Task: estimate the r²SCAN result for Ta2NbPt3Al6 (Cmmm, No. 65) (remark: doubtful: the cell and its end members may not have kept one structure).
Answer: mixing enthalpy with respect to P4/mmm NbPtAl2 and P4/mmm TaPtAl2 1.173 meV atom⁻¹